Calculated properties

[N12] ScHf₃N₄ (Pm-3m): average DOS within approximately ±0.4 eV of the Fermi level = 0.281 states/eV per atom
[HSE06] Zr₄CoGa(1 0 1) (P4/mcc), thickness t = 6.2 Å: calculated bandgap energy = 0.00 eV
[HSE06] Co₄NiIn₅(1 1 0) (P4/mmm), thickness t = 6.5 Å (remark: doubtful: it includes the strain energy of another functional's geometry): surface energy per unit area = 0.46 J/m²
[r2SCAN+rVV10] Fe₂Bi₅O₁₂ (P-1), Se-on-O substitution (Se_O) (site 3 of 4), substitution level 1/24 (remark: not the ground state): total spin moment ms of the cell = 14 μB
[r2SCAN+rVV10] Ba₂Cu₃O₅ (C2/m), Cr-on-Cu substitution (Cr_Cu) (4-fold site), substitution level 1/15 (remark: doubtful: it includes the strain energy of another functional's geometry): energy of substitution = -2.63 eV
[rMS-RPBEl] CaCu₄Zn₄ (I4/m): average DOS within approximately ±0.2 eV of the Fermi level = 0.356 states/eV per atom
[r2SCAN] Zr₃RuO, thin film exposing the (110) face, ≈9-Å-thick layer, indices in the ordered crystal's lattice basis: average DOS within approximately ±0.2 eV of the Fermi level = 0.770 states/eV per atom
[PBEsol] Cd2HgS2Te (I-4m2), (100) surface, 4.3 Å film: EA = 4.12 eV
[r2SCAN] Pb₆S₅Te(1 1 0) (P2/m), thickness t = 7.3 Å: surface energy per unit area = 0.33 J/m²
[PBEsol] Sr₃RhN₃ (P6₃/m): average DOS within approximately ±0.4 eV of the Fermi level = 0.615 states/eV per atom
[HSE06] Nb₈Cu₃NiAl₁₂ (R-3m): average DOS within approximately ±0.4 eV of the Fermi level = 0.255 states/eV per atom
[MACE-MPA-0 (machine-learned potential)] Ca₂Mg₃La (P4/mmm): second-order elastic constant C44 = 26.46 GPa, Poisson's ratio νH in the Hill approximation = 0.249, polycrystalline longitudinal sound velocity = 4.421 km s⁻¹, transverse wave speed cT in a polycrystalline solid = 2.557 km s⁻¹, θD from the mean sound velocity = 268.4 K
[r2SCAN] hexagonal lanthanum oxysulphide(11-20), thickness t = 6.0 Å: surface energy per unit area = 1.03 J/m²
[r2SCAN+SOC] Ca₂GaBi₄ (I4/mmm), neutral antisite Bi on the Ca sublattice (Bi_Ca), 28-atom cell, chemical potentials of the pure elements: defect formation enthalpy ΔHf = 2.99 eV
[HSE06+D3] Hf2SnS5Se (Cm): mass per unit volume = 5.565 g/cm3, mean nearest-neighbour (NN) spacing = 2.521 Å, lattice parameter along the a axis = 13.69 Å, b-axis length = 3.645 Å, c-axis length = 8.928 Å, conventional-cell β = 106.7 °
[PBEsol] ordered Ba₀.₅Sr₀.₅Al(1 1 0) (Cmcm), thickness t = 8.8 Å: average DOS within approximately ±0.2 eV of the Fermi level = 1.146 states/eV per atom
[mBEEF] RaPtBr₃Cl₃ (Cm) (remark: doubtful): average electron effective mass = 0.61 m_0
[HSE12s] Ir₂NiO₆(0 0 1) (P4₂/mnm), thickness t = 18.5 Å: magnetic moment = 0.33 μB/atom
[vdW-DF2] CrBr2 (P42/mnm), (001) surface, 3.7 Å film: EA = 5.25 eV
[PBEsol] Yb₃Cu₄Si₄ (C2/m), Al-on-Si substitution (Al_Si) (6-fold site), substitution level 1/12 (remark: doubtful: two programs disagree under PBEsol): average DOS within approximately ±0.4 eV of the Fermi level = 3.352 states/eV per atom
[PBEsol+DMFT] Cu2FeSiS4 (Pmn21), Ge substituting for Si, 1 in 4: largest persistent d-electron local moment in the paramagnet = 3.785 μB, maximum short-time (τ = 0) d-shell moment = 3.825 μB
[LDA] MgSiPAs(0 1 0) (Cc), thickness t = 12.4 Å (remark: doubtful: it includes the strain energy of another functional's geometry): surface energy per unit area = 0.88 J/m²
[PBEsol] RbGaP (C2/m), neutral Ga vacancy, 36-atom cell (remark: doubtful): total spin moment ms of the cell = 0.500 μB, highest spin moment of any atom = 0.108 μB
[LDA] CuSbSnS₄ (Imma), Ti-on-Sn substitution (Ti_Sn), substitution level 1/4: energy of substitution = -3.24 eV
[PBEsol] U2Ir2Sn (P4/mbm): average DOS within approximately ±0.4 eV of the Fermi level = 2.111 states/eV per atom, DOS spin polarization near EF = 45.62 %, highest spin moment of any atom = 0.867 μB
[PBEsol] Ce₂Ni₂Sn(0 0 1) (Immm), thickness t = 7.7 Å: WF = 2.37 eV
[PBEsol+DMFT] L12 Fe3Pt (Pm-3m), Bi substituting for Pt, 1 in 8: largest persistent d-electron local moment in the paramagnet = 1.898 μB, maximum short-time (τ = 0) d-shell moment = 2.452 μB
[PBEsol] Au₂Cu₈Ge (C2/m): mean atomic volume = 13.4 A^3/atom
[MACE-MPA-0 (machine-learned potential)] MnCo5Ni2 (P4/mmm), neutral Ni vacancy (next to 12 Co), 32-atom cell, from the pure elements: defect formation enthalpy ΔHf = 1.85 eV
[r2SCAN] BaAgF₆(11-20) (R-3m), thickness t = 7.5 Å: average DOS within approximately ±0.2 eV of the Fermi level = 0.279 states/eV per atom
[r2SCAN+SOC] HfNbCS (P-6m2): average DOS within approximately ±0.4 eV of the Fermi level = 0.333 states/eV per atom
[optB88-vdW] TaSn (P213), (001) surface, 10.8 Å film: surface energy per unit area = 1.20 J/m²